First-principles data

[HISS] (110) Sr2PdAg surface in P4/mmm, #123, film thickness 7.9 Å: E_vac − E_F = 2.70 eV
[r2SCAN] Zr3CoGe2 in Pnma, (001) surface, 5.2 Å film: E_vac − E_F = 3.89 eV
[PBEsol] Ta2NbSiC4 in P3m1, (11-20) surface, 8.2 Å film: E_vac − E_F = 4.11 eV
[HSE06] (110) Co2Ni3As2 surface in Ibam, #72, film thickness 10.0 Å: E_vac − E_F = 4.72 eV
[PBEsol] Ba2AgIn2 in C2/m, (010) surface, 5.2 Å film: E_vac − E_F = 2.47 eV
[HSE12s] (100) ScZr2Au6 surface in C2/m, #12, film thickness 6.5 Å: E_vac − E_F = 3.59 eV
[HSE06] MoCoNi2Si5 in Imm2, (100) surface, 5.7 Å film: E_vac − E_F = 4.72 eV
[PBEsol] LiYCu2P2 in P-3m1, (10-10) surface, 3.4 Å film: E_vac − E_F = 4.28 eV
[r2SCAN] (100) Nb6VPt surface in I4/mmm, #139, film thickness 4.6 Å: E_vac − E_F = 4.32 eV
[PBEsol] Ca2PdAu, (110) film, ≈10 Å thick, Ca → Mg substitution at the outermost Ca sites: E_vac − E_F = 3.76 eV
[HSE06] CaPtGeSi2 in I4mm, (100) surface, 6.4 Å film: E_vac − E_F = 4.23 eV
[PBEsol] (10-10) Zr2Ta3Ir surface in P6_3/mmc, #194, film thickness 14.3 Å: E_vac − E_F = 3.98 eV
[LDA] MgCoGa2, (010) film, slab thickness of about 7 Å, indexed in the ordered cell, Ga atoms nearest the surface replaced with Sn: E_vac − E_F = 4.62 eV
[optB88-vdW] (11-20) HfZr2NbN4 surface in R-3m, #166, film thickness 6.4 Å: E_vac − E_F = 3.35 eV
[PBEsol] (010) ZrRhGe surface in Pnma, #62, film thickness 4.0 Å: E_vac − E_F = 4.47 eV
[PBEsol] ScPd3Au3 in R-3, (10-11) surface, 11.8 Å film: E_vac − E_F = 4.77 eV
[r2SCAN] HfTiN2 in P-3m1, (10-10) surface, 8.9 Å film: E_vac − E_F = 3.86 eV
[PBEsol] (100) BaMgAuGa2 surface in Imm2, #44, film thickness 4.5 Å: E_vac − E_F = 2.66 eV
[r2SCAN] (110) Au8Sn surface in I4/mmm, #139, film thickness 12.5 Å: E_vac − E_F = 4.97 eV
[r2SCAN] (100) LaYBC2 surface in I4mm, #107, film thickness 5.6 Å (remark: doubtful: the cell's symmetry or starting geometry may have kept it from a lower structure): E_vac − E_F = 3.72 eV
[PBEsol] (010) Ca3Pt4Ga2 surface in C2/m, #12, film thickness 6.4 Å: E_vac − E_F = 3.86 eV
[r2SCAN] (100) HfCoGe surface in Pnma, #62, film thickness 9.6 Å: E_vac − E_F = 4.80 eV
[r2SCAN] (010) ordered W0.6Mo0.4 surface in Fmmm, #69, film thickness 8.9 Å: E_vac − E_F = 4.80 eV
[HSE06] (010) Ca2AlSi surface in Amm2, #38, film thickness 15.5 Å: E_vac − E_F = 3.39 eV
[r2SCAN] (001) Mg3Pd3Ga2 surface in Cmcm, #63, film thickness 13.1 Å: E_vac − E_F = 4.34 eV
[HSE06] (010) Zr6C2O surface in Pnnm, #58, film thickness 5.6 Å: E_vac − E_F = 2.95 eV
[optB88-vdW] Ir2Co5 in R-3m, (11-20) surface, 3.9 Å film: E_vac − E_F = 4.41 eV
[HSE06] (11-20) CaScSe2 surface in R-3m, #166, film thickness 3.9 Å: E_vac − E_F = 2.59 eV
[r2SCAN] Ta2Ge in Pnma, (100) surface, 6.8 Å film: E_vac − E_F = 3.46 eV
[r2SCAN] (10-10) AuCu2Sn3 surface in P-3m1, #164, film thickness 3.6 Å: E_vac − E_F = 4.48 eV
[HSE06] K2PdS2, (100) film, ≈9 Å thick, K → Na substitution at the outermost K sites (remark: doubtful: this k-mesh is coarse for a metal): E_vac − E_F = 3.18 eV
[HSE06] TaNbSi, (110) film, thickness ≈ 9 Å, indexed as {112} in the underlying tetragonal cell, Zr substituted for the outermost Ta: E_vac − E_F = 3.48 eV